Computed values

compound  theory  shortest B–As distance around B (×4) [Å]  radial force constant k$_{r}$ between B and each of its 4 nearest As neighbours [eV/Å²]
cubic boron arsenide  DFT-HSE06  2.06  8.9